Computed values

With r²SCAN, we obtain for the (100) surface of MoNb4 (No. 87) (10.9 Å slab) a mean distance to the closest neighbouring atom of 2.711 Å, a height difference between the highest and lowest nuclei in the film of 9.798 Å and a minimum distance between any two atoms of 2.649 Å.

With r²SCAN, we obtain for the (010) surface of Ga2Zn6Mg (No. 71) (11.1 Å slab) a mean distance to the closest neighbouring atom of 2.581 Å, a height difference between the highest and lowest nuclei in the film of 10.01 Å and a minimum distance between any two atoms of 2.493 Å.

With r²SCAN, we obtain for the (110) surface of AlRhIrMg (No. 216) (10.7 Å slab) a mean distance to the closest neighbouring atom of 2.575 Å, a height difference between the highest and lowest nuclei in the film of 9.051 Å and a minimum distance between any two atoms of 2.542 Å.

Calculations on the (110) surface of PtFeTiLi (No. 216) (8.3 Å slab) with PBEsol yield a mean distance to the closest neighbouring atom of 2.492 Å, a height difference between the highest and lowest nuclei in the film of 8.314 Å and a minimum distance between any two atoms of 2.304 Å.

With r²SCAN, we obtain for the (11-20) surface of Ga2In2N3As (No. 160) (3.5 Å slab) a mean distance to the closest neighbouring atom of 1.965 Å, a height difference between the highest and lowest nuclei in the film of 3.130 Å and a minimum distance between any two atoms of 1.836 Å.

With HSE06, we obtain for the (110) surface of ordered MgSe0.5Te0.5 (No. 122) (17.5 Å slab) a mean distance to the closest neighbouring atom of 2.609 Å, a height difference between the highest and lowest nuclei in the film of 15.82 Å and a minimum distance between any two atoms of 2.489 Å.

With r²SCAN, we obtain for the (10-11) surface of AlB2-type MgB2 (No. 191) (12.7 Å slab) a mean distance to the closest neighbouring atom of 1.951 Å, a height difference between the highest and lowest nuclei in the film of 11.02 Å and a minimum distance between any two atoms of 1.623 Å.

Calculations on the (110) surface of Au3Nb2 (No. 139) (4.1 Å slab) with PBEsol yield a mean distance to the closest neighbouring atom of 2.744 Å, a height difference between the highest and lowest nuclei in the film of 2.106 Å and a minimum distance between any two atoms of 2.694 Å.

With r²SCAN, we obtain for the (110) surface of Ni5Ir4 (No. 139) (11.0 Å slab) a mean distance to the closest neighbouring atom of 2.534 Å, a height difference between the highest and lowest nuclei in the film of 9.056 Å and a minimum distance between any two atoms of 2.509 Å.

Calculations on the (100) surface of GdScGe (I4/mmm) (6.3 Å film) with PBEsol yield a mean distance to the closest neighbouring atom of 2.883 Å, a height difference between the highest and lowest nuclei in the film of 4.902 Å and a minimum distance between any two atoms of 2.761 Å.

With r²SCAN, we obtain for the (010) surface of honeycomb layered Na3SbCo2O6 (13.6 Å slab) a mean distance to the closest neighbouring atom of 2.096 Å, a height difference between the highest and lowest nuclei in the film of 12.66 Å and a minimum distance between any two atoms of 1.968 Å.

Calculations on an ultrathin sheet of GaAuBrI3 (No. 1) (1 monolayer) with rev-vdW-DF2 yield a mean distance to the closest neighbouring atom of 2.520 Å, a thickness d from the bottommost to the topmost atom of 3.828 Å, a lattice constant a of 5.979 Å and a lattice constant b of 7.303 Å.

With rev-vdW-DF2, we obtain for an ultrathin sheet of ordered GeS0.5Se0.5 (No. 26) (1 monolayer) a mean distance to the closest neighbouring atom of 2.468 Å, a thickness d from the bottommost to the topmost atom of 2.504 Å, a lattice constant a of 3.831 Å and a lattice constant b of 4.283 Å.

Calculations on the (001) surface of Au3Sc (No. 59) (14.9 Å slab) with r²SCAN yield a mean distance to the closest neighbouring atom of 2.849 Å, a height difference between the highest and lowest nuclei in the film of 13.24 Å and a minimum distance between any two atoms of 2.797 Å.

With PBEsol, we obtain for a slab model of the (10-10) surface of SnCo3Ta2 (roughly 13 angstroms thick, using the ordered phase's crystallographic axes, outermost cobalt atoms replaced by nickel) a mean distance to the closest neighbouring atom of 2.441 Å, a thickness d from the bottommost to the topmost atom of 11.69 Å and a distance from a substituted site to the nearest host atom in the film of 2.433 Å.

Calculations on the (100) surface of BaPtGe3 (I4mm) (4.6 Å film) with r²SCAN yield a mean distance to the closest neighbouring atom of 2.683 Å, a height difference between the highest and lowest nuclei in the film of 2.986 Å and a minimum distance between any two atoms of 2.454 Å.

With HSE06, we obtain for the (010) surface of Mg2GeO4 (Pbam) (9.0 Å film) a mean distance to the closest neighbouring atom of 1.903 Å, a height difference between the highest and lowest nuclei in the film of 7.718 Å and a minimum distance between any two atoms of 1.816 Å.

With HSE06, we obtain for the (101) surface of MnKCl3 (No. 127) (8.1 Å slab) (remark: not the ground state) a mean distance to the closest neighbouring atom of 2.508 Å, a height difference between the highest and lowest nuclei in the film of 7.888 Å and a minimum distance between any two atoms of 2.306 Å.

Calculations on the (10-10) surface of AlZn2Pd6La3 (No. 164) (4.9 Å slab) with r²SCAN yield a mean distance to the closest neighbouring atom of 2.597 Å, a height difference between the highest and lowest nuclei in the film of 3.187 Å and a minimum distance between any two atoms of 2.467 Å.

Calculations on the (100) surface of MoGeSi (P4/nmm) (8.5 Å film) with r²SCAN yield a mean distance to the closest neighbouring atom of 2.514 Å, a height difference between the highest and lowest nuclei in the film of 6.938 Å and a minimum distance between any two atoms of 2.418 Å.

With r²SCAN, we obtain for the (110) surface of PtZr3N (No. 63) (6.4 Å slab) a mean distance to the closest neighbouring atom of 2.265 Å, a height difference between the highest and lowest nuclei in the film of 5.294 Å and a minimum distance between any two atoms of 2.057 Å.

Calculations on the (100) surface of CuPt2 (No. 62) (7.6 Å slab) with r²SCAN yield a mean distance to the closest neighbouring atom of 2.602 Å, a height difference between the highest and lowest nuclei in the film of 5.660 Å and a minimum distance between any two atoms of 2.530 Å.

Calculations on the (110) surface of ZnRhRuTi (No. 99) (6.5 Å slab) with r²SCAN yield a mean distance to the closest neighbouring atom of 2.547 Å, a height difference between the highest and lowest nuclei in the film of 4.608 Å and a minimum distance between any two atoms of 2.520 Å.

Calculations on a slab model of the (010) surface of In5Ge (ca. 8 Å thick, outermost indium exchanged for aluminum) with PBEsol yield a mean distance to the closest neighbouring atom of 2.974 Å, a thickness d from the bottommost to the topmost atom of 4.963 Å and a distance from a substituted site to the nearest host atom in the film of 2.941 Å.